DFT results

HSE06 run on trigonal Ga₁₂Al₆O₂N₁₃As₃ in P31m, intermediate defect pair finished: DOS within ~0.4 eV of EF = 0.089 states/eV per atom
HISS run on BaSr3Sb2O in I4mm, (100) surface, 9.9 Å film finished: calculated band gap Eg = 0.73 eV
OFR2 run on MgIr2In in Fm-3m, Ca substituting for Mg, 1 in 8 finished: DOS within ~0.4 eV of EF = 0.373 states/eV per atom
PBEsol run on orthorhombic Si₃C (001) surface in Cmcm, 6.6 Å thick finished: work function Φ = 4.87 eV
HISS run on KCuTe (potassium copper telluride), slab cut parallel to the (112̄0) plane, roughly 11 angstroms thick, using the ordered phase's crystallographic axes finished: VBM depth below vacuum = 4.71 eV
HSE06 run on rhombohedral InAlAsSb (112̄0) surface in R3m, 8.6 Å thick finished: surface energy σ = 0.48 J m-2
PBEsol run on monoclinic Na₂Li₂NpO₅ (sodium lithium neptunium oxide) in Cm finished: highest spin moment of any atom = 0.903 μ_B
HSE06@PBE run on orthorhombic tantalum pentoxide in Pbam finished: calculated largest energy gap near the Fermi level = 4.868 eV, calculated highest occupied to lowest unoccupied eigenvalue gap = 4.868 eV [lab value: Ta2O5 (phase not stated): band gap = 4.0 eV (n-type)]
r2SCAN run on tetragonal GdRuSi (gadolinium ruthenium silicide) in P4/nmm, (100) surface, 10.4 Å thick finished: work function Φ = 3.62 eV
PBEsol run on trigonal intermetallic PtAgBi₂ in P3̄m1 finished: c13 = 61.90 GPa, c33 = 138.1 GPa, c44 = 29.02 GPa, Poisson's ratio (Voigt–Reuss–Hill average) = 0.372, polycrystalline longitudinal sound velocity = 3.088 km s⁻¹, shear sound speed (polycrystalline) = 1.392 km s⁻¹
optB88-vdW run on intermetallic VMo₁₁, slab cut parallel to the (001) plane, thickness ≈ 13 Å, indexed as {110} in the underlying cubic cell, W substituted for the outermost Mo finished: work function Φ = 5.11 eV
PBEsol run on orthorhombic BaInAs (barium indium arsenide) in Pnma (remark: without LO-TO splitting) finished: maximum zone-center phonon frequency (no LO-TO splitting) = 192 cm⁻¹
r2SCAN run on tetragonal intermetallic TaRh₂ in I4₁/amd finished: V/N = 14.9 Å³ per atom
WC run on tetragonal Hf₂SiGeO₈ in I4̄m2 (remark: doubtful: it includes the strain energy of another functional's geometry) finished: E_form = -2.96 eV per atom
r²SCAN+rVV10 run on Ca2IrGaO6 in C2/m, Al substituting for Ga, 1 in 4 finished: energy of substitution = -3.21 eV
MACE-MPA-0 (machine-learned potential) run on trigonal Mn₂Co₃Ge (manganese cobalt germanide) in P3̄m1, Ga_Ge defect, 1/6 substitution finished: energy of substitution = -0.07 eV
MACE-MPA-0 (machine-learned potential) run on monoclinic CoPtSi₂ (cobalt platinum silicide) in P2₁ finished: bulk modulus B0 = 207 GPa
LDA run on orthorhombic intermetallic Ti₅In₃ in Cmmm, neutral Inᵢ defect, supercell size: 32 atoms finished: DOS within ~0.4 eV of EF = 1.169 states/eV per atom
r2SCAN run on ZnSnSbBi, (11-20) film, about 9 Å thick (on the ordered crystal's own axes), with P for the outermost Bi finished: calculated Eg^dir = 0.477 eV
N12-SX run on Cs2VBr6 in Fm-3m, In substituting for V, 1 in 4 finished: net magnetic moment of the simulation cell (spin only) = 2 μ_B, highest spin moment of any atom = 0.644 μ_B
HSE03 run on triclinic SbBO₃ in P1̄, free-standing 2D crystal, 1-layer-thick film finished: VBM depth below vacuum = 6.51 eV
OFR2 run on tetragonal intermetallic Mg₃Y₂ in P4/mmm, neutral Va_Mg defect (site 3 of 4), yttrium-rich, 40 atoms/cell (remark: doubtful: it includes the strain energy of another functional's geometry) finished: formation energy E_f = 1.18 eV
r2SCAN run on Pb4SnSSe4 in R3m finished: E_form = -0.62 eV per atom
r2SCAN run on orthorhombic intermetallic SrAgIn₂ in Cmcm, neutral Ag_In defect, supercell size: 32 atoms finished: DOS within ~0.4 eV of EF = 0.382 states/eV per atom
HSE06 run on Li4CaSb2 in R-3m finished: E_form = -0.87 eV per atom
PBEsol run on TiPdNi4 in F-43m, neutral Ti vacancy, 24-atom cell, from the pure elements finished: formation energy E_f = 5.13 eV
LDA+U run on 2H-SnS2 in P-3m1 finished: calculated largest energy gap near the Fermi level = 1.293 eV, calculated highest occupied to lowest unoccupied eigenvalue gap = 1.293 eV [lab value: band gap = 2.17 eV]
AM05 run on rhombohedral silver indium selenide in R3̄m finished: DOS within ~0.4 eV of EF = 0.346 states/eV per atom
PBEsol run on monoclinic intermetallic Y₂RhSn (010) surface in P2₁/m, 5.8 Å thick finished: work function Φ = 3.38 eV
LDA run on MnRhSb in F-43m, (110) surface, 10.6 Å film finished: work function Φ = 4.69 eV
HSE06 run on SrCuMnSe3 in Cmcm, (110) surface, 3.7 Å film finished: VBM depth below vacuum = 5.22 eV
r2SCAN run on rhombohedral V₂WTa₂C₅ (vanadium tungsten tantalum carbide) in R3m, neutral Va_C defect (site 3 of 5), supercell size: 40 atoms finished: mean outward displacement of first-shell atoms from the defect site = 0.067 Å, largest displacement of a host atom = 0.116 Å